Calculated properties

triclinic uranyl selenate (P-1, #2) | r2SCAN+D4 | formation energy from the elements: -1.90 eV atom⁻¹ [measured: UO2(SeO4) (phase not stated): formation enthalpy = -1539.3 kJ/mol (298.15 K)]
tetragonal Ga2InOs (P42nm, #102) | r2SCAN+rVV10 | formation energy from the elements: -0.15 eV atom⁻¹